* (001)-oriented ordered Cd0.5Hg0.5Te surface in Pnma, #62, t_film = 12.0 Å: PBEsol electron affinity 3.97 eV
* (10-11)-oriented Al2Cs2O7Sb2 surface in P-3m1, #164, t_film = 8.7 Å: rSCAN electron affinity 2.32 eV
* (11-20)-oriented NaSSeY surface in R3m, #160, t_film = 8.0 Å: PBEsol electron affinity 2.79 eV
* AsS2, sheet: HSE06 electron affinity 3.44 eV